Computed values

According to HISS, Cd6SSe2Te3 (Pm) has a mean electron mass of 0.13 m_e.
According to LDA, PbSi2CGe2 (Cm) has a volume of 19.3 Å³/atom.
According to r2SCAN, MgLaZn2Cd (I-4m2) has a density of states within about 0.2 eV of the Fermi level of 0.765 states/eV per atom, a Drude plasma energy (mean over directions) of 4.915 eV, a Drude plasma energy (in the basal plane) of 5.274 eV, a Drude plasma energy (along c) of 4.102 eV, a resistivity times mean free path, ρλ (mean over directions) of 11.27 10⁻¹⁶ Ω m² and a resistivity times mean free path, ρλ (in the basal plane) of 9.710 10⁻¹⁶ Ω m².
According to r2SCAN, HfSnSi2CGe3 (Cm) (remark: without LO-TO splitting) has a top optical phonon of 706 cm-1.